formula; system; theory; remark; ΔG of the adduct intermediate with respect to the separate reactants at 25 °C [kJ mol⁻¹]; G(product complex) − G(separated reactants) at 25 °C [kJ mol⁻¹]
the aqueous cleavage of the B-O bond of BF2-OSi(OH)3 (a cluster model of borosilicate glass) by HF2⁻; 3 further explicit waters, etchant at 1 mol/L, associative path; ωB97M-V/SMD//B3LYP-D4; this method missed its lab check; -70.3; -84.9